formula	case	method	remark	result
O interstitial near the amorphous HfO₂/monolayer WSe₂ interface	6.8 Å into the amorphous HfO2 from interface 2, bonded to 3 Hf at charge 0, bonded to 3 Hf at charge -2, Fermi level at the VBM of monolayer WSe2, against O2 molecules	r²SCAN+rVV10	one site in one model; its depth differs with its charge; not checked against measurements	formation energy (charge -2) -1.72 eV
oxygen interstitial (O_i) in amorphous In-Zn oxide with In:Zn = 5:1	at a site where it rests at charge 0 as a peroxide ion, with O bonded to Zn at 2.02 Å, Zn at 2.04 Å, In at 2.26 Å, and O bonded to In at 2.14 Å, In at 2.15 Å, Fermi level at the conduction band minimum, against ½O2	DD-PBE0	a learned potential made the glass; not checked against measurements, and a related check on crystals missed; one site in one model; includes a lasting rearrangement of the glass	formation energy (charge 0) 1.03 eV; formation energy (charge -2) -0.57 eV
interstitial H near the interface of SiO2 on Si(110)	1.3 Å into the amorphous SiO2 from interface 1, bonded to 2 Si at charge +1, bonded to 1 Si at charge -1, Fermi level at the VBM of Si, against H2 molecules	HISS	one site in one model; its rebonding leaves an atom further out short of a bond; not checked against measurements	formation energy (charge 0) 1.45 eV; formation energy (charge -1) 2.43 eV
Al(CH3CH(CH2)CH3) adsorbed on Al-terminated Ni2Al3(10-11)	-	rev-vdW-DF2	this method missed its lab check	formation energy (against Al(s), CH4(g) and H2(g)) 1.71 eV